Calculated properties

When Pb2SnF6 (P2/c) is calculated with r2SCAN+rVV10, the theoretical density is 7.28 g cm⁻³, the ΔE vs. competing phases is -2 meV/atom and the atomization energy per atom is 4.22 eV per atom.

When rhombohedral AsLiO5Th3 (R-3m) is calculated with r²SCAN, the theoretical density is 8.76 g cm⁻³, the ΔE vs. competing phases is 44 meV/atom and the atomization energy per atom is 7.06 eV per atom.

We ran r²SCAN on LaTiBO5 (P21/c) (no spin) and found that its theoretical density is 4.83 g cm⁻³ and its atomization energy per atom is 6.91 eV per atom.

We ran r2SCAN+rVV10 on monoclinic Li2MgSnTe4 (Pc) and found that its theoretical density is 4.26 g cm⁻³ and its atomization energy per atom is 3.08 eV per atom.

We ran r²SCAN on tetragonal Au3Li (I4/mmm) and found that its theoretical density is 15.11 g cm⁻³, its ΔE vs. competing phases is 6 meV/atom, its atomization energy per atom is 3.32 eV per atom and its density of states at the Fermi level is 0.21 per eV per atom.

When cubic Br2Mn (Fd-3m) is calculated with r2SCAN+U+rVV10, the theoretical density is 4.40 g cm⁻³. In experiments on Br2Mn (hexagonal, P-3m1), the density is 4.39 g/cm³.

When orthorhombic CsF3OTi (Pmmm) is calculated with r2SCAN+rVV10, the theoretical density is 4.38 g cm⁻³ and the atomization energy per atom is 5.33 eV per atom.

When orthorhombic BaPtRa7 (Immm) is calculated with r²SCAN, the theoretical density is 5.40 g cm⁻³, the atomization energy per atom is 2.23 eV per atom and the density of states at the Fermi level is 0.65 per eV per atom.